DFT results

a single Mn adatom on Nb(110)
functional: DFT-PBEsol
remark: the same calculation in r2SCAN+rVV10 missed its lab check on barriers
hopping diffusion barrier in the easiest direction: 0.277 eV

amorphous-phase InGaZnO₄, O atom (bonded to 1 In, 2 Ga and 1 Zn; 3.13 Å from the defect) at an O vacancy holding one H (charge -1; as H on metal; the missing O was bonded to 2 Ga and 1 Zn; nearest metals Ga at 1.5 Å, Ga at 1.5 Å, Zn at 2.0 Å, Zn at 3.8 Å and In at 3.8 Å)
functional: DFT (r2SCAN)
remark: such values missed their lab check; a learned potential made the glass; metals trap two of the electrons, and in HSE06 such forms are almost never as stable as charge +1
quadrupole coupling C_Q of ¹⁷O: 2.21 MHz
field-gradient asymmetry η: 0.42